Compound; Symmetry; System; Method; Calculated bandgap [eV]
trigonal Cr5P4I4; P3m1, no. 156; (0001) biaxial strain, ε = +3%; hybrid DFT (HSE06); 0.00
orthorhombic InGaAlAs3; Fdd2, no. 43; -; hybrid DFT (HSE06); 1.39
Li2ScTa; Pmm2; -0.75% uniaxial strain along [100]; DFT (LDA); 0.00
trigonal Ga2AlPAs2; P3m1, no. 156; (11-20) plane strained biaxially by +1.5%, remaining dimensions unchanged; HSE06@PBE; 1.58